Simulation summary

* MgTiNb₂O₈ in C2, #5, neutral vacant O site (site 4 of 4), 24-atom cell, from the pure elements: vdW-DF2 formation energy 5.33 eV
* Fe₆Co₃PtNi₂ in Imm2, #44: r²SCAN density of states within about 0.4 eV of the Fermi level 0.791 states/eV per atom, spin polarisation near the Fermi level -66.50 %, largest spin moment on one atom 2.925 μB